Computed values

compound & symmetry & theory & remark & ω$_{max}$(Γ) [1/cm] \\
\hline
C$_5$Ta$_4$Zr & C2/m, No. 12 & DFT (PBEsol) & without LO-TO splitting & 652 \\
HfMoN$_2$ & P$\bar{6}$m2, No. 187 & DFT (PBEsol) & without LO-TO splitting & 538 \\